Computed values

Within PBEsol on HSE06 geometries, the model's only Si atom bonded to five O in the amorphous SiO2 in a stack of amorphous SiO2 on rutile SnO2(101) (remark: atoms' shifts narrowly missed their lab check; one small model of the interface; the frozen core made Si's shifts 12% too large in test molecules) is found to have an initial-state Si 2p BE shift vs. the mean BE inside a-SiO2 of 0.58 eV.